Simulation summary

Q: What does r2SCAN+rVV10 give for InSbS4 (P2/m)?
A: The E_form is -0.40 eV/atom.

Q: What does HSE06 give for ZnO (zinc oxide) (R-3)?
A: The E_form is -1.45 eV/atom.
When ZnO (zincite, P63mc) is measured, the formation enthalpy is -348.28 kJ/mol (298 K).